compound & symmetry & case & method & remark & average electron effective mass [m0] \\
\hline
C$_{40}$H$_{24}$S$_2$ & P$\bar{1}$, No. 2 & at 1 GPa & SCC-DFTB+LJ (tight binding) & doubtful & 3.44 \\
Pb2Cd2S3Te & Amm2 & - & hybrid DFT (HSE06) & - & 0.41 \\
ordered Mg$_{0.25}$Zn$_{0.75}$S & P$\bar{4}$3m, No. 215 & - & DFT (PBEsol) & - & 0.19 \\
CdI2-type SiS$_2$ & - & at 4 GPa & rev-vdW-DF2 & - & 0.33 \\
NaCaCoH6 & F-43m & on the lattice of NaSrCoH6 & hybrid DFT (HSE06) & - & 0.71 \\
TaLu$_2$YO$_7$ & Cmcm, No. 63 & +2.25% biaxial strain in the (001) plane, other dimensions held & DFT (r2SCAN) & doubtful & 1.18 \\
CBr$_3$F$_3$Ge & C2/m, No. 12 & at 2 GPa & rVV10 & - & 1.45 \\
C$_6$H$_{14}$P$_4$O$_4$Te$_2$ & P$\bar{1}$, No. 2 & - & SOGGA11 & - & 0.91 \\